## Lu2Y2ON3 (P4/mmm), (100) surface
PBE results
surface energy σ: 1.07 J/m^2

## CsThRe4P4 (P4/mmm), (001) slab
PBE results
surface energy σ: 0.26 J/m^2

## TiMo2 (I4/mmm), (105) slab
PBE results
surface energy σ: 2.60 J/m^2

## TlSe-type InGaTe2 (I4/mcm), (110) surface
r2SCAN+rVV10 results
surface energy σ: 0.29 J/m^2

## NaSr2Pd2 (Immm), (011) slab
r2SCAN results
surface energy σ: 0.49 J/m^2

## ordered Ba0.5Ca0.5NiSi (Pmc21), (010) slab, spin polarization neglected
r2SCAN results
surface energy σ: 0.55 J/m^2

## Pa3Al (I4/mmm), (112) surface
r2SCAN+rVV10 results
surface energy σ: 1.78 J/m^2

## CsCl-type ScIr, (211) slab
PBE results
surface energy σ: 2.03 J/m^2

## TaBO4 (I41/amd), (112) surface
r2SCAN results
surface energy σ: 1.10 J/m^2

## BaTh2Au2 (I4/mmm), (001) slab, alternate slab termination
r2SCAN results
surface energy σ: 0.93 J/m^2

## SrNi4Al (Cmmm), (010) surface, no spin
r2SCAN results
surface energy σ: 1.57 J/m^2

## HgSnCl6 (P312), (0001) slab
r2SCAN+rVV10 results
surface energy σ: 0.20 J/m^2